DFT results

With AMSET without the carriers' screening of phonons (r2SCAN's bands fitted to HSE06's, with spin-orbit coupling), we obtain for Hg3SeF4 (space group Cc, no. 9) an electron mobility at 900 K (AMSET) of 7 cm²/(V s), an n-type PF_max at 900 K calculated with AMSET of 2.4 μW/(cm K²), a Seebeck coefficient calculated with AMSET at 900 K and an electron concentration of 10¹⁹ cm⁻³ of -329 μV K⁻¹, a maximum n-type thermoelectric figure of merit at 900 K for an assumed κL of 0.18, an AMSET electron mobility along the second-best axis at 900 K of 6 cm²/(V s) and an electron POP scattering rate at 900 K (undoped crystal) of 575.2 per ps.
With DFT-r2SCAN, we obtain for ScNbC2 (space group R-3m) a calculated energy band gap of 0.00 eV.
Calculations on Y2ScS3 (space group P-3m1) with r2SCAN, from the optical spectrum yield an ωp,intra of 6.30 eV.
Calculations on Ti3Ni2Zn3 (space group P-62m) with DFT-r2SCAN yield a ρ_calc of 6.65 g/cm^3, an energy relative to competing phases of 48 meV/atom, an atomization energy per atom of 3.78 eV atom⁻¹ and a D(EF) of 0.72 per eV per atom.
Calculations on lanthanum magnesium titanium oxide (La10MgTi7O30) (space group P3, no. 143) with DFT-HSE06 yield a calculated energy band gap of 4.05 eV.
Calculations on α-ThSi2-type LaSi2 (space group I41/amd) with DFT-r2SCAN yield a ρph(300 K) along the best-conducting direction (r2SCAN, SOC-corrected where applicable) of 22.04 micro-ohm cm.
With DFT-r2SCAN, we obtain for the (110) surface of inverse Heusler Fe2CoSi (space group F-43m) a work function φ of 4.78 eV.
With DFT (LDA), we obtain for strontium nitride (SrN2) (space group I4/mmm, no. 139) an elastic shear modulus of 41 GPa and a Young's modulus of 106 GPa.
Calculations on monoclinic ScNa3F6 with DFT-HSE06 yield a Δn at 193 nm (HSE06 bands) of 0.007 and a 193 nm refractive index calculated with the HSE06 hybrid functional of 1.47.
With DFT-HSE06, we obtain for scandium tin oxide (Sc2SnO5) (space group Cmc21, no. 36) a calculated energy band gap of 5.16 eV.
Calculations on indium tin oxide (In4SnO8) (space group C2/m, no. 12) with DFT-HSE06 yield an a-axis lattice thermal conductivity at 300 K (BTE, HSE06) of 5.24 W m-1 K-1, a κL along b at 300 K (BTE, HSE06) of 15.31 W m-1 K-1, a κL along c at 300 K (HSE06, phonon BTE) of 6.66 W m-1 K-1, a κ-weighted median phonon MFP (HSE06, BTE, 300 K) of 38.3 nm, a HSE06-BTE average κ_lat at 300 K with no isotope scattering of 9.11 W m-1 K-1 and a relative weight of the four-phonon channel in the scattering of phonons that carry heat, from HSE06-based Boltzmann transport at 300 K of 7.1 %.
With DFT-HSE06, we obtain for Bi3AsSe3 (space group P21/m, no. 11) a calculated min. direct gap of 0.85 eV.
With r2SCAN+rVV10, we obtain for the FeSbSe(11-1) surface (space group P21/c, no. 14) (without spin polarization) a specific surface energy of 1.39 J/m2.
Calculations on MgRb2SiTe4 (space group I-42m, no. 121) with r2SCAN's bands fitted to HSE06's (with spin-orbit coupling) yield an E_CBM − E_VBM of the bands used (HSE06+SOC) of 1.97 eV.
Calculations on Si3As2O9 (space group P63/m, no. 176) with HSE06+D3 yield a formation energy from the elements of -2.29 eV atom⁻¹.
Calculations on rock-salt CaO (space group Fm-3m) with DFT-HSE06 yield a calculated min. direct gap of 5.73 eV. Experimentally, it has a smallest direct gap of 6.88 eV (NaCl structure, 2 K, at X).
With DFT-r2SCAN, we obtain for yttrium tin nitride (Y3SnN2) (space group P63/mmc, no. 194) a V/N of 18.7 Å³ per atom.
Calculations on calcium antimonide (CaSb3) (space group P-1, no. 2) with r2SCAN+rVV10 yield an elastic shear modulus of 24 GPa and a Young's modulus of 58 GPa.
Calculations on SnCdCu2Te2Se2 (space group C2, no. 5) with r2SCAN+rVV10 yield a ρ_calc of 5.96 g/cm^3, an energy relative to competing phases of 24 meV/atom and an atomization energy per atom of 3.26 eV atom⁻¹.
Calculations on the intermetallic Th5Cu6(101) surface (space group Cmmm, no. 65) with DFT-r2SCAN yield a work function φ of 3.44 eV.
With DFT-r2SCAN, we obtain for holmium cobalt carbide (Ho2CoC) (space group P21/m, no. 11) (remark: 4f moments left out) a magnetization M of 0.00 μB per atom.
With an optimally tuned hybrid with spin-orbit coupling, we obtain for magnesium beryllium selenide (MgBe2Se3) (space group Cmc21, no. 36) a calculated energy band gap of 5.09 eV.
Calculations on In2V2O7 (space group C2/m) with an independent-particle absorption spectrum (r2SCAN, shifted to HSE06's gap) (remark: by direct transitions alone, 0.19 eV above the indirect gap) yield an absorption onset (α = 1 μm⁻¹) of 2.27 eV.
Calculations on the intermetallic Ti3NbMn3(10-13) surface (space group P-6m2, no. 187) with DFT-r2SCAN yield a specific surface energy of 2.21 J/m2.